Computed values

compound & symmetry & theory & n_b(589 nm) & refractive index along c* at a wavelength of 589 nm & refractive index along the a axis at 589 nm \\
\hline
BaAl4Se7 & Pc & r2SCAN+rVV10 shifted to the HSE06 gap & 2.43 & 2.45 & 2.47 \\